Computed values

Crystal; Space group; System; Theory; Remark; Result
pristine ruthenium (0001) substrate; -; "Hf atom (in C11H13Hf; bonded to H and 11 C, and to 2 Ru of the surface) of reacted HfCp2Me2 (split into C11H13Hf (on Ru) and CH3 (on Ru)), coverage 0.99 per nm²"; PBEsol ΔSCF on r2SCAN+rVV10 geometries; "not checked against measurements; other products may be lower; less sure for a transition metal in a compound"; core-level Hf 4f7/2 binding-energy shift (relative to Hf bonded to 12 C in gaseous HfCp2Me2, after adding the adsorbate-free surface's work function) -0.20 eV
amorphous SiO2 with 4.1 OH per nm²; -; "Cl atom (in ClHSi; bonded to Si) of the adsorbed product of the step O-H* + O-SiHCl2* → (O)2SiHCl* + HCl (earlier: SiHCl3 binds at O-H and loses Cl as HCl), coverage 0.69 per nm²"; PBEsol ΔSCF on r2SCAN+rVV10 geometries; "not checked against measurements; one small patch, and a learned potential made the glass; the surface is metastable, as it has a lower form; the product may have lower forms"; EB(Cl 2p3/2) − EB(Cl 2p3/2, Cl bonded to Si in SiHCl3 gas) -0.67 eV
SnO2 (P42/mnm) heavily doped with Ta to 1.7×10²¹ cm⁻³ (6.25% substitution of Sn); -; periodic array of neutral dopants, at the undoped r2SCAN lattice, no spin-orbit coupling; DFT (r2SCAN); the same calculation in HSE06 missed its lab check; calculated change in the gap between the host-like VBM and CBM on doping 0.177 eV
H-terminated Si(100)-(2×1) (one H per dimer atom); -; band of the symmetric C-H stretch of CH3 bonded to C (one mode per cell) at the reacting site after the step Si-H* + Si(nPr)(OMe)3 → Si-Si(nPr)(OMe)2* + MeOH, 1.2 nm² cell; r2SCAN+rVV10; the product may have lower forms; "⟨d⟩ of the stretching bonds 1.094 Å; Cartesian force constant of the bonded pair projected onto the bond axis 29.6 eV/Å²"
hexagonal gallium nitride; -; Al substitutional on Ga, neutral, 1e20 defects/cm³; PBEsol (partly with r2SCAN force constants) + T-matrix and Boltzmann transport; the same calculation in r2SCAN missed its lab check; "mean phonon-defect scattering rate at 1 THz (force-constant perturbation only) 0.00051 ns⁻¹; mean phonon-defect scattering rate at 1.5 THz (force-constant perturbation only) 0.0028 ns⁻¹; mean phonon-defect scattering rate at 2 THz (force-constant perturbation only) 0.010 ns⁻¹; mean phonon-defect scattering rate at 3 THz (force-constant perturbation only) 0.081 ns⁻¹; mean phonon-defect scattering rate at 4 THz (force-constant perturbation only) 0.73 ns⁻¹; mean phonon-defect scattering rate at 6 THz (force-constant perturbation only) 4.7 ns⁻¹"
the reaction Rh(Me-amd)(CO)2(g) + [Al(CH3)2Cl]2(g) + 2 H2(g) → RhAl(s) + Al(Me-amd)Cl2(g) + 2 CO(g) + 4 CH4(g); -; Me-amd: N,N'-dimethylacetamidinate; CCSD(T) with measured sublimation enthalpies and rev-vdW-DF2's formation energy of the solid; -; enthalpy of reaction at 298 K -4.35 eV
gas-phase reaction Al(CH3)3 + SiH3NHSiH3 → Al(N(SiH3)2)(CH3)2 + CH4; -; "second reactant: a molecular model of an imide bridge; surface modeled: silicon nitride"; PW6B95-D3(BJ)//ωB97X-D3(BJ); not checked against measurements; enthalpy change from reactants to products at 298 K -119.2 kJ mol⁻¹
the reactant complex of the gas-phase ligand exchange Ti(N(CH3)2)2Cl2 + AlH3 → TiH(N(CH3)2)Cl2 + AlH2(N(CH3)2); -; singlet; r2SCAN-D4//ωB97X-D3(BJ); not checked against measurements; enthalpy minus the summed enthalpies of the isolated reactants, all at 298 K -95.8 kJ mol⁻¹
pristine platinum (111) surface; -; one impact of a neutral 6.8 eV Xe atom, incident at 30° from the normal, on a line that passes 0.53 Å from Pt at the top and 0.58 Å from Pt 2.3 Å below the top, slab at 0 K, at the moment of the greatest force on the projectile; DFT (r2SCAN); "not checked against measurements; one trajectory, not a mean"; P.E. w.r.t. the resting slab and a non-interacting projectile 4.30 eV
rearrangement of Ti(NH)F4* into Ti(HF)NF3* on the N/Ti termination of TiN(100); -; -; harmonic transition-state theory on r2SCAN+rVV10//rev-vdW-DF2; the same calculation in rev-vdW-DF2 missed its lab check on barriers; "log10 of the forward rate coefficient in s⁻¹ at 200 °C -7.7; log10 of the forward rate coefficient in s⁻¹ at 300 °C -4.1; log10 of the forward rate coefficient in s⁻¹ at 400 °C -1.5; common logarithm of the rate constant of the back reaction in s⁻¹ at 300 °C 11.2"
hydrogenated amorphous silicon (a-Si:H) containing 10% hydrogen (H12Si108 supercell); -; one HCl molecule; rev-vdW-DF2 on r2SCAN+rVV10 geometries; "not checked against measurements; a learned potential made the glass; for the intact gas, which may also react with the glass; may be too low, as a cell with no path isn't counted"; "energy barrier for permeation from the gas phase to the highest saddle point on the most favourable path through the glass, median across 2 simulation cells 2.22 eV; median diffusion activation energy ED (2 cells, maximum along the most favourable pathway through the glass, measured from the most stable site) 2.11 eV"
hydroxyl-terminated anatase TiO2(001) (4.7 μ1-OH nm⁻²) after HCl adsorption at 1.6 nm⁻²; -; reaction HCl(g) → HCl(surface, split or whole), 1.28 nm² cell; RPBE//r2SCAN+rVV10; not checked against measurements; "mean reaction energy between zero coverage and this coverage -0.33 eV; mean reaction energy between 0.8 nm⁻² and this coverage -0.36 eV"
reaction Al(CH3CH(CH2)CH3)2(Cp)* → Al(CH3CH(CH2)CH3)2* + (Cp)* on Al-terminated Al3Ta(110); -; -; rev-vdW-DF2; the barrier may be too low, as DFT didn't follow the whole path; "aluminum-carbon distance in the activated complex (bond being broken) 2.51 Å; rigid-slab imaginary frequency at the first-order saddle point, given as a positive number 64 cm^-1; net atomic Bader charges summed over the adsorbate in the transition state -0.79 e; zero-point energy correction to the forward activation energy -0.03 eV"
crystalline silicon (Fd-3m) doped to 1.5×10²¹ cm⁻³ with substitutional antimony (3.12 atomic percent); -; periodic array of neutral dopants, at the undoped r2SCAN lattice, no spin-orbit coupling; TASK on r2SCAN geometries; not checked against measurements; cell volume times rms matrix element of the dopant potential between conduction states separated by 1.15 Å⁻¹ and lying 0.13 eV from the band edge 43 eV Å³
a-InGaZnO4 obtained at a quenching rate of 3 K ps⁻¹; -; "O atom (bonded to 2 In, 1 Ga and 1 Zn; 3.35 Å from the defect) at an O vacancy (charge 0; the missing O was bonded to 1 In, 1 Ga and 1 Zn; nearest metals Ga at 1.5 Å, Zn at 1.8 Å, In at 1.8 Å, In at 3.4 Å and Zn at 3.4 Å)"; LAK on r2SCAN geometries; "such values missed their lab check; a learned potential made the glass"; ¹⁷O C_Q 2.93 MHz
electron-induced heterolytic cleavage BH2(PH3) → BH(PH3)⁺ + H⁻ in the gas phase; -; -; ωB97M-V//ωB97X-D3(BJ); not checked against measurements; thermochemical threshold Eth(0 K) 10.45 eV
3C-silicon carbide; F-43m; Si self-interstitial, 3C polytype, charge +1, spin 1/2, about Cs symmetry, nucleus: C with 4 Si at 1.75 to 1.93 Å, 1.75 Å from the atom with the most spin; r2SCAN on HSE06 geometries; "this charge is never the stable one; the state is in doubt"; local spin population from Voronoi analysis 0.024 electrons
CO2* decomposition into CO* and O* on iridium (111) precovered with 5.8 CO nm⁻²; -; 1.03 nm² cell; r2SCAN+rVV10//rev-vdW-DF2; the same calculation in rev-vdW-DF2 missed its lab check on clean surfaces' barriers; "Ea from the adsorbed reactant 0.64 eV; ETS − E(separately adsorbed products) 1.33 eV; ETS − E(gas-phase reactant) 0.35 eV; coverage-induced shift of the transition-state energy from its clean-surface value, both relative to the gas phase 0.19 eV"
ordered Ge0.25Si0.75; P-4m2; Li substitutional on Si, an ordered alloy, on the 2g site with 2 Si + 2 Ge neighbours at a mean 2.38 Å; r2SCAN with HSE06 band edges; this method missed its lab check; highest stable charge q 0.00 e
gas-phase dissociation PhCF3 → Ph + CF3; -; parent molecule: trifluoromethylbenzene; B2GP-PLYP-D3(BJ)//ωB97X-D3(BJ); not checked against measurements; energy required to break the bond at T = 0 K 4.67 eV
Al(CH3)2ClF(a) → Al(CH3)2F(a) + Cl(a) on the Al-terminated (110) face of Al3Ti; -; -; harmonic transition-state theory on optB88-vdW//rev-vdW-DF2; the same calculation in rev-vdW-DF2 missed its lab check on barriers; "log10 of the forward rate coefficient in s⁻¹ at 200 °C 7.1; log10 of the forward rate coefficient in s⁻¹ at 300 °C 8.0; log10 of the forward rate coefficient in s⁻¹ at 400 °C 8.7; log10 kb (s⁻¹ per site, unit coverages) at 300 °C 10.5"
amorphous In-Ga-Zn-O (In:Ga:Zn = 2:1:1); -; "In atom (bonded to 6 O; to 5 O without the defect; 3.48 Å from the defect) at interstitial H (charge -1; as H on metal; nearest metals In at 1.8 Å, In at 2.3 Å, Zn at 2.4 Å, Zn at 3.0 Å and Zn at 3.1 Å)"; DFT (r2SCAN); "such values missed their lab check, which had only other elements; a learned potential made the glass; usually not the lowest form at this charge; the sign means little, as η is near 1"; "indium-115 quadrupolar coupling C_Q 121 MHz; asymmetry parameter η of the electric field gradient tensor 0.98"
amorphous In-Ga-Zn-O (In:Ga:Zn = 1:2:1); -; "O atom (bonded to 1 In and 2 Ga; 3.92 Å from the defect) at interstitial H (charge +1; as a hydroxyl; nearest metals Ga at 2.5 Å, In at 2.7 Å, Zn at 2.7 Å, In at 2.9 Å and Ga at 2.9 Å)"; DFT (r2SCAN); "such values missed their lab check; a learned potential made the glass"; "¹⁷O C_Q 5.93 MHz; asymmetry parameter η of the electric field gradient tensor 0.17"
amorphous Al2O3 with 7.2 OH per nm²; -; reaction MoO2Br2 → MoO2Br* + Br*, 1.11 nm² cell, gas at 10 Pa; transition-state theory on optB88-vdW//r2SCAN+rVV10; "r2SCAN+rVV10 missed its lab check on sticking probabilities; includes a surface proton's move; one patch of a glass that a learned potential made; other bonds change too; the product can fall back, so it assumes a further step that takes 1 s; the slab has a lower form; with estimated vibrations"; "log₁₀ of the net reaction rate per surface site (s⁻¹) at 150 °C, side reactions ignored -1.4; log₁₀ of the net reaction rate per surface site (s⁻¹) at 250 °C, side reactions ignored -1.1; log₁₀ of the net reaction rate per surface site (s⁻¹) at 350 °C, side reactions ignored -2.9; log₁₀ of the net reaction rate per surface site (s⁻¹) at 450 °C, side reactions ignored -4.4"
polar orthorhombic hafnium oxide; Pca2_1; Ru substitutional on Hf; G₀W₀@r2SCAN + r2SCAN relaxation energies; "less sure for a partly filled d or f shell; the host's gap may be too narrow; not converged with the cell's size; not checked against measurements"; "trap level Et − Ev (-/2-) 4.08 eV; trap level Et − Ev (2-/4-) 4.98 eV"
amorphous In-Ga-Zn-O (In:Ga:Zn = 5:1:3); -; O atom (bonded to 2 In and 2 Zn at 1.91 to 2.35 Å), defect-free, quenched sample 1; r2SCAN with semicore states; "such values missed their lab check; a learned potential made the glass"; ¹⁷O C_Q 3.55 MHz
diamond-cubic germanium; Fd-3m; single vacancy, at the measured lattice, charge -1, spin 1/2, about Cs symmetry, nucleus: Ge with 3 Ge at 2.51 to 2.53 Å, 3.35 Å from the atom with the most spin; r2SCAN on HSE06 geometries; "probably depends on the cell's size; sensitive to the k-mesh; rough, as it's sensitive to the k-mesh; the isotropic part lacks core polarization"; "isotropic ⁷³Ge hyperfine constant -18.7 MHz; anisotropic ⁷³Ge hyperfine coupling constant b (A∥ = a + 2b) 0.53 MHz"
2-butyne adsorbed on bare Cu(111); -; coverage 1.14 per nm², intact; r2SCAN+rVV10; -; "sum of the net atomic Bader charges over the adsorbate -0.63 e; change in surface work function due to the adsorbate -0.81 eV"
Sc vacancy on Al/Sc-terminated C15 Al2Sc(110); -; ideal cut, lowest-energy termination; r2SCAN + transition-state theory with r2SCAN vibrations; "this method missed its lab check on pure metals' adatoms; uses lower magnetic states in which it wasn't relaxed; this ideal face wouldn't be stable in equilibrium"; "lg D_defect (D in cm²/s, 300 °C, along [-110]) -11.2; base-10 logarithm of the surface mass-transport coefficient δD in cm³ s⁻¹ in the [-110] direction at 100 °C, stoichiometric material -29.5; base-10 logarithm of the surface mass-transport coefficient δD in cm³ s⁻¹ in the [-110] direction at 300 °C, stoichiometric material -22.5; base-10 logarithm of the surface mass-transport coefficient δD in cm³ s⁻¹ in the [-110] direction at 400 °C, stoichiometric material -20.6"
a 3-atom Ru cluster on bare RuO2(110); -; lowest flat-lying form; DFT (PBEsol); the slab's magnetism may be an artefact; "shortest Ru-Ru internuclear distance in the cluster 2.31 Å; minimum distance to surface O atoms 1.91 Å; Σq_Bader over the cluster atoms 1.65 e; cluster net spin magnetic moment from Hirshfeld analysis 0.0 μB; binding energy of the cluster to the surface, relative to the free cluster in the same frozen geometry (positive if bound) 9.06 eV"
gas-phase dissociative ionization e⁻ + MoO(NMe2)2 → Mo(NMe2)2⁺ + O + 2 e⁻; -; -; B2GP-PLYP-D3(BJ)//ωB97X-D3(BJ); not checked against measurements; thermochemical threshold Eth(0 K) 12.76 eV
zinc-blende cadmium telluride; -; Zn substitutional on Cd, neutral; PBEsol (partly with r2SCAN force constants) + T-matrix and Boltzmann transport; "the same calculation in r2SCAN missed its lab check; a lower structure may have been missed; this charge state may not be the stable one"; "kL (300 K, defect conc. 1e17 cm⁻³) 6.16 W/mK; κ_lat(300 K) at a defect concentration of 1×10¹⁸ cm⁻³ 6.15 W/mK; lattice thermal conductivity at room temperature for a defect concentration of 1 × 10¹⁹ cm⁻³ 6.09 W/mK; lattice thermal conductivity (LTC) with 1 × 10^20 defects/cm^3 at room temperature 5.61 W/mK; kL (300 K, defect conc. 1e21 cm⁻³) 3.98 W/mK"